DFT results

When Si on Sb's site in zinc-blende GaSb (F-43m) (charge -1, atom: Sb with 4 Ga at 2.65 to 2.69 Å, 4.3 Å from the defect) is calculated with r2SCAN, the Bader charge of Sb (ground state) is -0.32 e and the change in the Bader charge of Sb (from the perfect crystal) is -0.01 e.
When diffusion of interstitial antimony in rhodium silicide (Pnma, No. 62) (lattice parameters b < a < c) is calculated with r2SCAN, the Bader charge of Sb (at the transition state) is 0.48 e, the magnetic moment of Sb (at the transition state) is 0 μB, the relaxation volume (at the transition state) is 30.7 Å³, the shortest Sb-Rh distance (at the transition state) is 2.47 Å and the shortest Sb-Si distance (at the transition state) is 2.54 Å.